{"compound": "a-In-Ga-Zn-O with an In:Ga:Zn atomic ratio of 1:4:1", "method": "r2SCAN meta-GGA", "remark": "a learned potential made the glass", "percentage of 4-coordinated In [%]": 5, "percentage of 5-coordinated In [%]": 49, "percentage of 6-coordinated In [%]": 45, "percentage of 7-coordinated In [%]": 1}
{"compound": "amorphous In-Ga-Zn oxide (In:Ga:Zn = 5:1:6)", "method": "r2SCAN meta-GGA", "remark": "a learned potential made the glass", "percentage of 4-coordinated In [%]": 5, "percentage of 5-coordinated In [%]": 49, "percentage of 6-coordinated In [%]": 44, "percentage of 7-coordinated In [%]": 1}